DFT results

Q: What does GGA-PBEsol give for Pt migration by the vacancy mechanism in W (Im-3m) (path: the lowest for long-range travel, on W's site, paired with a vacancy of W)?
A: The migration energy is 1.74 eV.

Q: What does optB86b-vdW on r2SCAN geometries give for La migration by the vacancy mechanism in NiAl (Pm-3m) (on Ni's site, paired with a vacancy of Ni) (remark: not checked against measurements; activation energies built on it missed their lab check)?
A: The migration barrier in all three dimensions is 2.37 eV and the E_saddle,max (solute hops) − E_min (solute–vacancy pair) is 2.37 eV.

Q: What does r²SCAN give for diffusion of the N_O-V_O complex in cubic yttria (Ia-3, #206) (path: the lowest for long-range travel, charge -1) (remark: not checked against measurements)?
A: The migration energy is 2.10 eV.

Task: estimate the optB86b-vdW on r2SCAN geometries result for Li interstitial migration in diniobium nitride (Nb2N) (P-31m, #162) (remark: not checked against measurements).
Answer: barrier to migration parallel to the (001) plane 1.36 eV, migration barrier in all three dimensions 1.55 eV and solution energy at the highest saddle point, relative to bulk Li 4.93 eV

Q: What does r²SCAN give for diffusion of the interstitial O in bulk C11b MoSi2 (remark: not checked against measurements)?
A: The Em is 0.86 eV.

Q: What does optB86b-vdW on r2SCAN geometries give for vacancy-mediated Zr diffusion in Ru2Al3 (I4/mmm, #139) (Zr substituting for Ru together with an Ru vacancy as the initial state, whose lowest-energy solute-vacancy complex places Zr on an Al site) (remark: not checked against measurements; activation energies built on it missed their lab check)?
A: The barrier to migration parallel to the (001) plane is 2.88 eV, the upper-bound activation energy for migration in three dimensions is 6.47 eV and the E_saddle,max (solute hops) − E_min (solute–vacancy pair) is 2.88 eV.

Task: estimate the GGA-PBEsol result for diffusion of the pair of substitutional P and a vacancy on Co sites along the Σ5 (310)[001] symmetric tilt grain boundary in fluorite CoSi2 (remark: not checked against measurements; the defect's lowest form includes an antisite, and might come apart; a path might leave an antisite behind; a lower path may exist).
Answer: migration barrier along [001] 4.15 eV, migration barrier along [1-30] 4.82 eV, lowest-direction migration energy relative to bulk 1.94 eV and migration barrier in the easiest direction minus the bulk's, plus the segregation energy -0.54 eV

Task: estimate the GGA-PBEsol result for diffusion of the pair of substitutional Sn and a vacancy on Si sites along the (011) twin boundary in C54 TiSi2 (in the a<b<c setting) (remark: not checked against measurements).
Answer: migration barrier along [100] 1.75 eV, migration barrier along [01-1] 1.75 eV, lowest-direction migration energy relative to bulk 0.82 eV and migration barrier in the easiest direction minus the bulk's, plus the segregation energy -0.30 eV

Q: What does r²SCAN give for Sn interstitial migration in magnesium oxide (MgO) (path: the lowest for long-range travel, charge +4) (remark: not checked against measurements)?
A: The migration energy is 3.37 eV, the migration volume (positive if pressure raises the barrier) is 9.3 Å3, the dE_m/dε for in-plane biaxial strain, (001) plane (ε > 0 in tension, min. over orientations) is -513 meV/%, the highest slope of migration energy vs. tensile biaxial strain in the (001) plane among hop orientations is 55 meV/%, the min. dE_m/dε over orientations (uniaxial stress ∥ [110], tensile ε > 0) is -291 meV/% and the largest (most positive) strain coefficient of the migration energy among orientations, under uniaxial tension along [110] is 35 meV/%.

Task: estimate the optB86b-vdW on r2SCAN geometries result for Sn interstitial migration in tungsten mononitride (WN) (Pm-3m, #221) (remark: not checked against measurements; a lower path may be missing).
Answer: migration barrier in all three dimensions 5.32 eV and solution energy at the highest saddle point, relative to bulk Sn 9.88 eV

Task: estimate the PBEsol on r2SCAN geometries result for Al interstitial migration in zirconium disilicide (ZrSi2) (Cmcm, #63) (lattice parameters ordered b > a > c) (remark: not checked against measurements).
Answer: barrier to migration parallel to the (010) plane 1.39 eV, upper-bound activation energy for migration in three dimensions 3.38 eV and solution energy at the highest saddle point, relative to bulk Al 4.02 eV

Task: estimate the GGA-PBEsol result for diffusion of the pair of substitutional Cu and a vacancy on Si sites along the coincidence interface of tetragonal WSi2(110) with Ti-terminated TiN(111) (4:9 coincidence cell, rotation angle 0.2°, TiN strained by 1.2% and 0.4%) (remark: the same calculation in r2SCAN missed its lab check; an idealized interface).
Answer: migration barrier along [-111] 1.77 eV, in-plane migration barrier perpendicular to [-111] 1.77 eV, lowest-direction migration energy relative to bulk 1.12 eV and migration barrier in the easiest direction minus the bulk's, plus the segregation energy 0.65 eV

Q: What does r²SCAN give for In migration by the interstitial mechanism in TaN (P-62m) (remark: not checked against measurements)?
A: The migration energy along [001] is 2.85 eV and the migration barrier in all three dimensions is 3.22 eV.

Q: What does r²SCAN give for Σ3 (111)[1-10] symmetric tilt grain-boundary diffusion of the substitutional S–vacancy pair, vacancy on Al sites, in CsCl-type RuAl (remark: not checked against measurements; a path might leave an antisite behind; a lower path may exist)?
A: The migration barrier along [1-10] is 1.99 eV and the migration barrier along [11-2] is 1.99 eV.

Task: estimate the RPBE on r2SCAN geometries result for Cd migration by the vacancy mechanism in IrSi (Pnma) (on Si's site, paired with a vacancy of Si, axes b < a < c) (remark: not checked against measurements; an upper bound; activation energies built on it missed their lab check).
Answer: migration energy along [010] 1.37 eV, upper-bound migration barrier for diffusion in the (001) plane 1.93 eV, upper-bound activation energy for migration in three dimensions 2.21 eV and E_saddle,max (solute hops) − E_min (solute–vacancy pair) 0.36 eV

Task: estimate the GGA-PBEsol result for diffusion of the pair of substitutional S and a vacancy on Al sites along the coincidence interface of Al3Sc(111) with N-terminated WC-type TaN(0001) (1:4 coincidence cell, rotation angle 0°, TaN strained by -1.6% and -1.6%) (remark: the same calculation in r2SCAN missed its lab check; an idealized interface; a lower path may exist).
Answer: migration barrier along [10-1] 1.66 eV, migration barrier along [-12-1] 1.66 eV, lowest-direction migration energy relative to bulk 0.31 eV and migration barrier in the easiest direction minus the bulk's, plus the segregation energy -0.44 eV

Task: estimate the PBEsol on r2SCAN geometries result for vacancy-mediated Na diffusion in palladium silicide (Pd2Si) (P-62m, #189) (on the Pd sublattice, in a pair with one Pd vacancy) (remark: not checked against measurements; activation energies built on it missed their lab check).
Answer: barrier to migration parallel to the (001) plane 1.35 eV, upper-bound activation energy for migration in three dimensions 1.85 eV and E_saddle,max (solute hops) − E_min (solute–vacancy pair) 0.56 eV

Task: estimate the RPBE on r2SCAN geometries result for vacancy-mediated Os diffusion in titanium carbide (TiC) (Fm-3m, #225) (on the C sublattice, in a pair with one C vacancy) (remark: not checked against measurements; an upper bound; activation energies built on it missed their lab check).
Answer: migration barrier in all three dimensions 1.68 eV and E_saddle,max (solute hops) − E_min (solute–vacancy pair) 0.81 eV

Task: estimate the optB86b-vdW on r2SCAN geometries result for Li migration by the vacancy mechanism in Au (Fm-3m) (on Au's site, paired with a vacancy of Au) (remark: not checked against measurements).
Answer: migration barrier in all three dimensions 0.60 eV, E_saddle,max (solute hops) − E_min (solute–vacancy pair) 0.39 eV and vacancy–solute binding energy, positive for attraction -0.01 eV

Task: estimate the r²SCAN result for diffusion of the N vacancy along the Σ3 (112)[1-10] symmetric tilt grain boundary in rock-salt TiN (remark: not checked against measurements).
Answer: migration barrier along [1-10] 2.34 eV, migration barrier along [11-1] 3.84 eV, lowest-direction migration energy relative to bulk -1.44 eV and migration barrier in the easiest direction minus the bulk's, plus the segregation energy -1.87 eV

Task: estimate the r²SCAN result for vacancy-mediated Mo diffusion in niobium trialuminide (NbAl3) (I4/mmm, #139) (Mo substituting for Al together with an Al vacancy as the initial state, whose lowest-energy solute-vacancy complex places Mo on an Nb site) (remark: not checked against measurements; an upper bound; activation energies built on it missed their lab check).
Answer: barrier to migration parallel to the (001) plane 1.82 eV, upper-bound activation energy for migration in three dimensions 2.07 eV and E_saddle,max (solute hops) − E_min (solute–vacancy pair) 1.47 eV

Task: estimate the r²SCAN result for diffusion of the pair of substitutional Cu and a vacancy on Ni sites along the coincidence interface of NiAl(110) with Si-terminated 3C-SiC(111) (10:14 coincidence cell, rotation angle 10.9°, SiC strained by 1.4% and -0.6%) (remark: this method missed its lab check; an idealized interface).
Answer: migration barrier along [001] 3.18 eV

Q: What does optB86b-vdW on r2SCAN geometries give for vacancy-mediated Ag diffusion in titanium monosilicide (TiSi) (Pnma, #62) (on the Si site, paired with a V_Si, axes b < c < a) (remark: not checked against measurements; an upper bound; activation energies built on it missed their lab check)?
A: The migration energy along [100] is 2.84 eV, the upper-bound activation energy for migration in three dimensions is 2.87 eV and the E_saddle,max (solute hops) − E_min (solute–vacancy pair) is 2.40 eV.

Q: What does optB86b-vdW on r2SCAN geometries give for vacancy-mediated Ca diffusion in zirconium diboride (ZrB2) (P6/mmm, #191) (on the Zr sublattice, in a pair with one Zr vacancy) (remark: not checked against measurements; activation energies built on it missed their lab check)?
A: The barrier to migration parallel to the (001) plane is 5.62 eV, the upper-bound activation energy for migration in three dimensions is 8.24 eV and the E_saddle,max (solute hops) − E_min (solute–vacancy pair) is 3.51 eV.